Within hybrid DFT (HSE06), In3AsSe6 [P-1] is found to have a smallest vertical energy difference, up to 5 eV, between the electron band and the next band near the conduction band edge in HSE06 of 0.03 eV. CuGeAsS [R3m, #160] was studied in hybrid DFT (HSE06), where its smallest vertical energy difference, up to 5 eV, between the electron band and the next band near the conduction band edge in HSE06 equals 1.14 eV. In₄Sc₂O₉ [P3̄c1, #165] (carriers: electrons) was studied in hybrid DFT (HSE06), where its smallest vertical energy difference, up to 5 eV, between the electron band and the next band near the conduction band edge in HSE06 equals 0.84 eV. Within hybrid DFT (HSE06), In₃AsTe₆ [P1̄, #2] is found to have a smallest vertical energy difference, up to 5 eV, between the electron band and the next band near the conduction band edge in HSE06 of 0.12 eV. Within hybrid DFT (HSE06), Pb3TiO5 [P21] (carriers: electrons) is found to have a smallest vertical energy difference, up to 5 eV, between the electron band and the next band near the conduction band edge in HSE06 of 0.11 eV. In₂GeS₄ [C2/m, #12] was studied in hybrid DFT (HSE06), where its smallest vertical energy difference, up to 5 eV, between the electron band and the next band near the conduction band edge in HSE06 equals 0.97 eV and its heavier-carrier mean m* from HSE06 equals 0.427 m0. Within hybrid DFT (HSE06), TlMoO₆P [Fddd, #70] is found to have a smallest vertical energy difference, up to 5 eV, between the electron band and the next band near the conduction band edge in HSE06 of 0.08 eV. Within hybrid DFT (HSE06), indium titanate [Pnma, #62] (carriers: electrons) is found to have a smallest vertical energy difference, up to 5 eV, between the electron band and the next band near the conduction band edge in HSE06 of 0.79 eV. InGeTe [R3̄m, #166] was studied in hybrid DFT (HSE06), where its smallest vertical energy difference, up to 5 eV, between the electron band and the next band near the conduction band edge in HSE06 equals 1.59 eV. Within hybrid DFT (HSE06), chalcopyrite silver gallium diselenide is found to have a smallest vertical energy difference, up to 5 eV, between the electron band and the next band near the conduction band edge in HSE06 of 1.85 eV. Sr3Ga2N4 [Pnna] (carriers: electrons) was studied in hybrid DFT (HSE06), where its smallest vertical energy difference, up to 5 eV, between the electron band and the next band near the conduction band edge in HSE06 equals 1.20 eV. Within hybrid DFT (HSE06), Ga₄SrSe₇ [Pc, #7] (carriers: electrons) is found to have a smallest vertical energy difference, up to 5 eV, between the electron band and the next band near the conduction band edge in HSE06 of 0.20 eV. RhSbSe [P2₁3, #198] was studied in hybrid DFT (HSE06), where its smallest vertical energy difference, up to 5 eV, between the electron band and the next band near the conduction band edge in HSE06 equals 0.00 eV and its limited electron density-of-states effective mass (HSE06) equals 3.117 m0. Within hybrid DFT (HSE06), SrIn2As2 [P63/mmc] is found to have a smallest vertical energy difference, up to 5 eV, between the electron band and the next band near the conduction band edge in HSE06 of 1.03 eV. Ga₂BaAs₂O₇ [R32, #155] was studied in hybrid DFT (HSE06), where its smallest vertical energy difference, up to 5 eV, between the electron band and the next band near the conduction band edge in HSE06 equals 0.68 eV. Al₃CuSb₂Se₂ [P4̄m2, #115] was studied in hybrid DFT (HSE06), where its smallest vertical energy difference, up to 5 eV, between the electron band and the next band near the conduction band edge in HSE06 equals 0.51 eV. zinc telluride was studied in hybrid DFT (HSE06), where its smallest vertical energy difference, up to 5 eV, between the electron band and the next band near the conduction band edge in HSE06 equals 2.98 eV. CuLaTeS [P2₁/c, #14] was studied in hybrid DFT (HSE06), where its smallest vertical energy difference, up to 5 eV, between the electron band and the next band near the conduction band edge in HSE06 equals 1.23 eV and its heavier of the HSE06 electron and hole DOS masses equals 0.516 m0. Ag2CdGeSe4 [Pna21] (carriers: electrons) was studied in hybrid DFT (HSE06), where its smallest vertical energy difference, up to 5 eV, between the electron band and the next band near the conduction band edge in HSE06 equals 1.11 eV. Within hybrid DFT (HSE06), In₂CdGeP₄ [I4̄2m, #121] is found to have a smallest vertical energy difference, up to 5 eV, between the electron band and the next band near the conduction band edge in HSE06 of 0.56 eV. SnMg₂GeP₄ [I4̄, #82] was studied in hybrid DFT (HSE06), where its smallest vertical energy difference, up to 5 eV, between the electron band and the next band near the conduction band edge in HSE06 equals 0.10 eV. InAlTe2 [I4/mcm] was studied in hybrid DFT (HSE06), where its smallest vertical energy difference, up to 5 eV, between the electron band and the next band near the conduction band edge in HSE06 equals 1.90 eV. Within hybrid DFT (HSE06), chalcopyrite AISe is found to have a smallest vertical energy difference, up to 5 eV, between the electron band and the next band near the conduction band edge in HSE06 of 2.36 eV. spinel magnesium thioindate was studied in hybrid DFT (HSE06), where its smallest vertical energy difference, up to 5 eV, between the electron band and the next band near the conduction band edge in HSE06 equals 0.01 eV.